Computed values

SrCu₃ intermetallic in R3̄m, (112̄0) facet, thickness t = 4.2 Å
functional: r²SCAN
density of states within about 0.2 eV of the Fermi energy: 0.397 states/eV per atom

V5Se4 in I4/m
functional: HSE06
density of states within about 0.2 eV of the Fermi energy: 0.463 states/eV per atom

Y4CuIn in P21/m, (001) surface, 8.4 Å film
functional: PBEsol
density of states within about 0.2 eV of the Fermi energy: 1.127 states/eV per atom

Ti2Mo6Al in C2/m, (001) surface, 9.6 Å film
functional: v2-sregTM
density of states within about 0.2 eV of the Fermi energy: 0.855 states/eV per atom

YTi2Rh2 in I4/mmm, (100) surface, 6.3 Å film
functional: HSE06
density of states within about 0.2 eV of the Fermi energy: 0.637 states/eV per atom

CaCu₄Zn₄ intermetallic, slab model of the (101) surface, film thickness ~11 Å, plane indexed on the ordered lattice, Li replacing the outermost Cu atoms
functional: r²SCAN
density of states within about 0.2 eV of the Fermi energy: 0.434 states/eV per atom

Hf₂NiGe₂ (hafnium nickel germanide) in C2/m, (010) facet, thickness t = 5.9 Å
functional: BLYP
density of states within about 0.2 eV of the Fermi energy: 0.862 states/eV per atom

V₅Cr₄ intermetallic in I4/mmm, (110) facet, thickness t = 12.3 Å
functional: LDA
density of states within about 0.2 eV of the Fermi energy: 1.054 states/eV per atom

ZrV₂Ga₄ intermetallic in I4/mmm, (101) facet, thickness t = 4.0 Å
functional: LDA
density of states within about 0.2 eV of the Fermi energy: 1.050 states/eV per atom

Ti₇Rh intermetallic in Immm
functional: LDA
density of states within about 0.2 eV of the Fermi energy: 1.422 states/eV per atom

Pt₄ZnAl₃ intermetallic in I4/mmm, (100) facet, thickness t = 6.0 Å
functional: HSE06
density of states within about 0.2 eV of the Fermi energy: 0.290 states/eV per atom

BaIr₂In₅ intermetallic in Immm, (100) facet, thickness t = 10.9 Å
functional: r²SCAN+SOC
density of states within about 0.2 eV of the Fermi energy: 0.546 states/eV per atom